Calculated properties

CaCuO2 [Cmmm] (+0.5% uniaxial strain along [001]) was studied in hybrid DFT (HSE06), where its volume equals 11.8 Å³/atom. InGa5P3As3 [Pmm2] was studied in DFT (PBEsol), where its bulk modulus equals 73 GPa. Cu2BiScSe4 [Amm2] was studied in DFT (r2SCAN), where its calculated band gap equals 0.50 eV. the sodium lutetium telluride NaLuTe2 [P6_3/mmc] was studied in MACE-MPA-0 (machine-learned potential) (remark: without LO-TO splitting), where its highest zone-center phonon frequency equals 163 cm-1. the ruthenium cobalt lead oxide RuCoPbO6 [P312] was studied in r2SCAN-L, where its net magnetic moment equals 0.13 μB/atom. Within MACE-MPA-0 (machine-learned potential), Sn7Si2C3 [P3m1] (at 4 GPa) (remark: doubtful: it relaxed to a cell whose proportions differ from the given one's by over 8%) is found to have a volume of 19.9 Å³/atom. Rb2K2AuBr2Cl [P2/m] was studied in hybrid DFT (HSE06), where its formation energy equals -1.52 eV/atom. SeOH2 [Pca2_1] was studied in HSE06+D3, where its volume equals 13.4 Å³/atom. lanthanum vanadate (LaVO4) [I4_1/a] was studied in WC, where its formation energy equals -3.02 eV/atom. Sc2TiN3 [Cmmm] was studied in DFT (PBEsol), where its transverse speed of sound in a polycrystal equals 6.227 km/s and its elastic Debye temperature equals 936.1 K. C6H10INPbS2 [P-1] was studied in HSE06+D3, where its calculated band gap equals 3.82 eV. Within hybrid DFT (HSE06), the copper gallium aluminum sulfide Cu2GaAlS4 [Fmm2] is found to have a calculated band gap of 2.23 eV. VZnCd2Pb3 intermetallic [C2/m] (on the lattice of VZnCd2Ga3) was studied in hybrid DFT (HSE06), where its calculated band gap equals 0.00 eV. hexaiodobenzene (C6I6) (-1.5% biaxial strain in the (001) plane) was studied in DFT-LDA, where its mean electron effective mass equals 0.69 m_e. AgAsF4 [P4/mmm] was studied in RPA@r2SCAN, where its formation energy equals -1.53 eV/atom. Within LDA (VWN), the neodymium rhodium germanide NdRh6Ge4 [P-6m2] (at 12 GPa) is found to have a density of states within about 0.4 eV of the Fermi level of 1.908 states/eV per atom.